| compound | symmetry | system | functional | remark | result |
|---|---|---|---|---|---|
| CsScGeBr6 | P312 | - | PBEsol | doubtful | orientationally averaged effective hole mass (harmonic average) 6.096 mₑ |
| Rb2AsSnH | P21/m | - | PBEsol | - | orientationally averaged effective hole mass (harmonic average) 0.372 mₑ |
| ordered Sn0.25Ge0.75SSe | P222 | - | r2SCAN+D3(BJ) | - | orientationally averaged effective hole mass (harmonic average) 2.842 mₑ; SnSSe–GeSSe mixing energy (Pccm endmembers as reference) 8.767 meV/atom |
| ordered MgZr0.75Ti0.25O3 | P-1 | - | rSCAN | - | orientationally averaged effective hole mass (harmonic average) 0.913 mₑ |
| ZnPS3 | P-1 | - | rVV10 | - | orientationally averaged effective hole mass (harmonic average) 1.112 mₑ |
| rhombohedral SrUO4 | - | - | LDA | doubtful | orientationally averaged effective hole mass (harmonic average) 1.426 mₑ |
| PtS2 | R-3m | sheet, 2 layers | LDA | - | orientationally averaged effective hole mass (harmonic average) 0.727 mₑ |
| Li2MgSnSe3S | Pc | - | PBEsol | - | orientationally averaged effective hole mass (harmonic average) 0.570 mₑ; Li2MgSnS4–Li2MgSnSe4 mixing energy (Pc endmembers as reference) -1.596 meV/atom |
| Zn5S2SeTe2 | R3m | - | N12 | - | orientationally averaged effective hole mass (harmonic average) 0.262 mₑ |
| Ga2Se3 | C2/m | - | r2SCAN+D3(BJ) | doubtful | orientationally averaged effective hole mass (harmonic average) 0.577 mₑ |
| ordered Sr0.5Ca0.5Mg2O3 | C2/m | - | r2SCAN+rVV10 | - | orientationally averaged effective hole mass (harmonic average) 0.925 mₑ |
| CsRb2Ag3AsP | R3m | - | PBEsol | doubtful | orientationally averaged effective hole mass (harmonic average) 0.602 mₑ |